Formula  Symmetry  Case  Method  Calculated minimum direct energy gap [eV]  measured
rhombohedral ordered In0.5Al1.5O3  R3, #146  -  BLYP  3.522  -
trigonal SnBrI  P3m1, #156  -  LAK  2.331  -
monoclinic PbZn2SeTe2  Cm, #8  -  r²SCAN  1.218  -
Y2TaAsO8  Cm  on the lattice of Y2TaPO8  HSEsol  5.096  -
orthorhombic VOF3  Pnc2, #30  (100) plane strained biaxially by -1.5%  GGA-PBE  2.196  -
trigonal ordered Si0.5Ge0.5  P3m1, #156  -  HSE06@PBE  1.459  -
rhombohedral ordered Zn0.5Cd0.5Te  R3m, #160  -  HSE  1.498  -
tetragonal NaBiZr2O6  P4/mmm, #123  lattice fixed to that of NaBiTi2O6  HSE  4.153  -
orthorhombic ordered In0.5Ga0.5P0.5As0.5  Pmm2, #25  -  HSE03  0.697  -
rhombohedral ScIn2AlO6  R3, #146  -  WC  2.721  -
Al3GaPAs3  Pmm2  -  r²SCAN  1.796  -
CuAu-I ordered In0.5Ga0.5As  P-4m2, #115  -  HSEsol  0.292  In0.5Ga0.5As (alloy, F-43m): band gap = 0.81 eV
PbTiN2  P4/nmm  -3.6% biaxial strain in the (100) plane  B3LYP  1.844  -
orthorhombic ordered In0.25Ga0.5Al0.25Sb  Pmm2, #25  (001) plane strained biaxially by -0.8%  r²SCAN  0.576  -
rhombohedral MoSeTe  R3m, #160  (0001) plane strained biaxially by +1.2%  HSE06@PBE  1.822  -
tetragonal PbTiO2S  P4mm, #99  at 10 GPa  HSE  1.918  -